Within PBEsol+D3, monoclinic InAl5As5Sb [Cm] (-0.8% [010] uniaxial strain) is found to have a calculated smallest direct gap of 1.038 eV.
Within PET-OMat-S+D3(BJ) (machine-learned potential), In5SnSb2AsTe [P1] (+3% biaxial strain in the (001) plane, other dimensions held) is found to have a strain energy per atom of 15.98 meV atom⁻¹ and a mean in-plane stress σ∥ (positive = tensile) of 2.370 GPa.
Within HSE06, monoclinic Cu2Li2MoO4 [C2/m] (remark: doubtful) is found to have a calculated VBM–CBM gap of 0.30 eV.
ScZrP2 [R-3m] was studied in LDA, where its density of states within about 0.2 eV of the Fermi energy equals 0.378 states/eV per atom and its avg. Fermi velocity vF equals 6.234 10⁵ m/s.
Within OFR2, monoclinic Au2CuSn4 [C2/m] is found to have a density of states within about 0.2 eV of the Fermi energy of 0.340 states/eV per atom.
Within r2SCAN, cubic Lu3ScSb4 [Pm-3m] (+3% [111] uniaxial strain) is found to have a volume of 27.7 Å³ per atom.
Within LDA, trigonal InSnCu2 [P-3m1] (25% unlike-species pairs, P-3m1 ordering) is found to have a volume of 17.5 Å³ per atom.
triclinic C14H8Fe2N6O4S4 [P-1] (2 GPa) was studied in TM, where its largest single-site spin moment (m_max) equals 1.985 μ_B.
hexagonal BaNbAs2 [P6_3/mmc] was studied in PBEsol, where its ΔEf equals -0.71 eV atom⁻¹.
Within PET-OMAD-S (machine-learned potential), monoclinic MgPb3TeSe3 [Pm] is found to have a lowest optical phonon frequency at Γ (imaginary shown as negative) of 32.11 cm⁻¹.
cubic Mn2Co21B6 [Fm-3m] (1.5 GPa) was studied in r2SCAN, where its unit-cell parameter a equals 10.39 Å, its density equals 8.365 g/cm3, its mean nearest-neighbour distance equals 2.106 Å, its smallest first-neighbour distance of manganese equals 2.391 Å, its longest Mn bond length in the first coordination shell equals 2.391 Å and its volume change equals -0.684 %.
Ir2Co3Rh [Pmm2] was studied in r2SCAN, where its density of states within about 0.2 eV of the Fermi energy equals 1.127 states/eV per atom, its spin polarisation in the vicinity of the Fermi level equals -27.06 % and its largest single-site spin moment (m_max) equals 2.087 μ_B.
Within BLYP, tetragonal La2RhCuB2N2 [P-4m2] is found to have a ΔEf of -0.94 eV atom⁻¹.
Within LDA, orthorhombic C5H3I2N [Fmm2] (+1.5% [100] uniaxial strain) is found to have a calculated VBM–CBM gap of 3.28 eV.
Within PET-MAD-S 1.6+D3(BJ) (machine-learned potential), ZrTi3S8 [C2/m] is found to have an energy relative to the R-3m ordering of -0.211 meV atom⁻¹.
Within LDA, Zn2SnAs3 [Cm] (Cm order) (remark: doubtful: it includes the strain energy of another functional's geometry) is found to have an energy relative to the Cc ordering of 10.32 meV atom⁻¹.